First-principles data

According to r2SCAN with hybrid band edges, a-La0.9Y0.1O1.09N0.27/4H-SiC (remark: a learned potential made the glass) has an E_v(4H-SiC) - E_v(La0.9Y0.1O1.09N0.27) of 0.291 eV.

According to r2SCAN with hybrid band edges, a-Ta0.6Nd0.4O1.28N0.55/4H-SiC (remark: a learned potential made the glass; 4f levels left out) has an E_v(4H-SiC) - E_v(Ta0.6Nd0.4O1.28N0.55) of 1.28 eV.

According to r2SCAN with HSE06 band edges, Mg on amorphous ZrO2 (remark: a learned potential made the glass; doubtful) has a p-type Schottky barrier of 4.41 eV.

According to r2SCAN with HSE06 band edges, a-HfO2 with an AgSn overlayer (remark: a learned potential made the glass; doubtful) has a p-type Schottky barrier of 3.64 eV.

At the r2SCAN with HSE06 band edges level, a-ZrO2 with a Sb3Ta overlayer (remark: a learned potential made the glass; doubtful) shows a p-type Schottky barrier of 3.37 eV.

According to r2SCAN with hybrid band edges, a-La0.6Al0.4O1.5/4H-SiC (remark: a learned potential made the glass) has an E_v(4H-SiC) - E_v(La0.6Al0.4O1.5) of 2.25 eV.

At the r2SCAN with HSE06 band edges level, a-HfO2 with a Sr3Au overlayer (remark: a learned potential made the glass; doubtful) shows a p-type Schottky barrier of 4.61 eV.

According to r2SCAN with HSE06 band edges, a-ZrO2 with a SbTa overlayer (remark: a learned potential made the glass; doubtful) has a p-type Schottky barrier of 3.41 eV.

At the r2SCAN with hybrid band edges level, a-Al0.6Ta0.4O1.9/GaN (remark: a learned potential made the glass) shows an E_v(GaN) - E_v(Al0.6Ta0.4O1.9) of 1.27 eV.

At the r2SCAN with HSE06 band edges level, SnTi on amorphous Al2O3 (remark: a learned potential made the glass; doubtful) shows a p-type Schottky barrier of 4.27 eV.

At the r2SCAN+rVV10 with HSE06 band edges level, fcc Cu(111)/orthorhombic BiF3(010) (remark: this method failed a lab check: a barrier's change between two metals on one substrate) shows a p-type Schottky barrier of 4.21 eV.

At the r2SCAN with HSE06 band edges level, a-Al2O3 with an IrNb overlayer (remark: a learned potential made the glass; doubtful) shows a p-type Schottky barrier of 4.28 eV.